DFT results

Cs2AgUCl6 (space group Fm-3m); r2SCAN+rVV10 (remark: the magnetic order is undecided); magnetic moment: 0.30 μB per atom
PbSn2Br6 (space group R-3); r2SCAN+rVV10; magnetic moment: 0.00 μB per atom